VRu$_6$Ga$_5$ in Immm, orthorhombic by r²SCAN -> states at the Fermi level 0.64 per eV per atom